Calculated properties

With DFT (r2SCAN), we obtain for low-temperature LaIr2Si2 a phonon-limited resistivity at 300 K along the best direction of 9.01 μΩ cm, a ratio of the highest to the lowest resistivity by direction of 2.79, a phonon-limited resistivity at 77 K by Ziman's formula in r2SCAN of 2.26 μΩ cm, a rise of the phonon-limited resistivity with temperature at 300 K in r2SCAN of 0.38 % per K, a Drude lifetime of the electrons at 300 K in r2SCAN of 18.3 fs and a plasma energy in r2SCAN of 4.12 eV.